First-principles data

Calculations on the (10-10) surface of WNi2 (P6/mmm) (3.5 Å film) with BEEF-vdW yield a surface energy of 2.70 J/m2.

With r2SCAN+D3(BJ), we obtain for the (101) Pd4RhTi5 surface (P4/mmm, no. 123) (8.4 Å thick) a surface energy of 2.68 J/m2.

With DFT-r2SCAN, we obtain for the (100) CoRuCaSi2 surface (I-4m2, no. 119) (8.0 Å thick) a surface energy of 2.02 J/m2.

With PBEsol+D3, we obtain for the (010) surface of Be2CdSe3 (Fdd2) (17.4 Å film) (remark: doubtful: it includes the strain energy of another functional's geometry) a surface energy of 0.75 J/m2.

Calculations on the (110) RhMoTaTi surface (F-43m, no. 216) (8.8 Å thick) with PET-OMAD-S (machine-learned potential) yield a surface energy of 2.51 J/m2.

Calculations on the (110) RuTi3 surface (P4/mmm, no. 123) (4.3 Å thick) with PET-OMAD-S (machine-learned potential) yield a surface energy of 1.80 J/m2.

Calculations on the (101) CuRu2Ti3 surface (P4/mmm, no. 123) (8.7 Å thick) with WC (remark: doubtful: it includes the strain energy of another functional's geometry) yield a surface energy of 2.74 J/m2.

Calculations on the (100) NiCaGe surface (P4/nmm, no. 129) (12.4 Å thick) with SCAN+rVV10 (remark: doubtful: it includes the strain energy of another functional's geometry) yield a surface energy of 1.12 J/m2.

With DFT-r2SCAN, we obtain for the (11-20) PtBa surface (P6_3/mmc, no. 194) (12.5 Å thick) a surface energy of 0.73 J/m2.

Calculations on the (110) surface of Cs2KRhCl6 (Fm-3m) (7.4 Å film) with DFT-HSE06 yield a surface energy of 0.18 J/m2.

Calculations on the (010) Sn3InIr2Ca2 surface (Cm, no. 8) (8.7 Å thick) with DFT (LDA) (remark: doubtful: it includes the strain energy of another functional's geometry) yield a surface energy of 1.42 J/m2.

With r2SCAN+rVV10, we obtain for the (100) Mn2Sc2CSi2 surface (I4/mmm, no. 139) (9.4 Å thick) (remark: doubtful: it includes the strain energy of another functional's geometry) a surface energy of 1.86 J/m2.

Calculations on the (001) InPd2 surface (Pnma, no. 62) (16.5 Å thick) with DFT-r2SCAN yield a surface energy of 1.31 J/m2.

With DFT (LDA), we obtain for the (001) RhNaF6 surface (Fm-3m, no. 225) (8.3 Å thick) (remark: doubtful: it includes the strain energy of another functional's geometry) a surface energy of 0.24 J/m2.

With DFT-r2SCAN, we obtain for the (11-20) PdPt surface (P-6m2, no. 187) (6.8 Å thick) a surface energy of 1.89 J/m2.

With r2SCAN+rVV10, we obtain for the (110) HfPbO3 surface (C2/m, no. 12) (3.7 Å thick) (remark: doubtful: it includes the strain energy of another functional's geometry) a surface energy of 0.66 J/m2.